First-principles data

Calculations on ZrNiCuAl (space group P$\bar{3}$m1) with r²SCAN (remark: metallic, and in good metals electrons carry most of the heat) yield an electronic part of the thermal conductivity at room temperature derived from the electrical resistivity via the W–F law of 25 W m⁻¹ K⁻¹, a B/G of 2.00, a longitudinal acoustic velocity of 6.06 km/s, a shear sound velocity of 3.32 km/s, a Debye velocity of 3.70 km/s, a T$_{Debye}$ of 448 K and a κ$_{ph}$,min of 1.2 W m⁻¹ K⁻¹.
Calculations on Th4GeAsS2 (space group P2/m) with r2SCAN+rVV10 yield a reflectance at 450 nm of 27 %, a reflectance at 550 nm of 34 %, a reflectance at 633 nm of 37 % and a reflectance at 650 nm of 38 %.
With r2SCAN+rVV10, we obtain for Tl$_2$CuNbS$_4$ (space group Fddd) a ΔH$_f$ of -0.75 eV atom⁻¹.
With r²SCAN, we obtain for YbRe$_3$O$_{12}$ (space group P6$_3$/m) an oxygen 2p occupation number per atom of 4.7 and an occupied O 2p band center relative to the valence band maximum of -1.98 eV.
With r2SCAN+rVV10, we obtain for PdH6C4O4 (space group P21/m) a mean net atomic charge of Pd from Bader analysis of 0.97 e, a mean net atomic charge of H from Bader analysis of 0.07 e, a mean net atomic charge of C from Bader analysis of 0.82 e and a mean net atomic charge of O from Bader analysis of -1.16 e.
With HSE06, we obtain for Na$_3$Bi$_2$MnSe$_6$ (space group P$\bar{1}$) a theoretical minimum direct band gap of 0.55 eV and a theoretical E$_g$ (with SOC) of 0.31 eV.
With r²SCAN, we obtain for Ag$_2$Te$_4$O$_{11}$ (space group P$\bar{1}$) a ΔH$_f$ of -0.88 eV atom⁻¹.
With r²SCAN, we obtain for HfTiRu (space group Amm2) an intraband plasma frequency of 3.67 eV, an rms band velocity at the Fermi level of 3.52 ×10⁵ m/s, a ρλ of 14.0 ×10⁻¹⁶ Ω m², a minimum plasma frequency of 3.24 eV, a maximum Drude plasma frequency of 4.12 eV and a ρλ product along the best axis of 10.7 ×10⁻¹⁶ Ω m².
With r²SCAN, we obtain for Ce$_3$ZnS$_6$ (space group Cmc2$_1$) a D(E$_F$) of 1.42 per eV per atom.
Calculations on RbLaMnWO$_6$ (space group P2$_1$) with r2SCAN+U yield a site-averaged Mn spin moment (incl. induced contributions) of 5 μ_B.
Calculations on manganese perrhenate (MnRe$_2$O$_8$) (space group C2/m) with r2SCAN+U+rVV10 yield a DOS effective mass m*$_{DOS}$ (holes) of 7.1 m_e, an effective density of states for holes at room temperature of 4.7e+20 cm⁻³ and a spacing between the uppermost valence band and the next one of like spin of 0.03 eV.
Calculations on Ba4FeTi2O10 (space group Cmce) with HSE06 yield a theoretical bandgap of 3.28 eV.